Computed values

NaAs3 (space group R-3m) by PBEsol (remark: without LO-TO splitting) → highest-frequency Γ mode without LO–TO splitting 344 cm^-1